| compound | case | method | remark | transition-state energy relative to the gas-phase reactant [eV] |
|---|---|---|---|---|
| reaction Ru(PhEt)(chd)* → Ru(chd)* + PhEt* on Ru(10-15) precovered with 5.9 CO per nm² | 1.69 nm² cell, PhEt: ethylbenzene, chd: 1,3-cyclohexadiene | r2SCAN+rVV10//rev-vdW-DF2 | the same calculation in rev-vdW-DF2 missed its lab check on clean surfaces' barriers | -5.36 |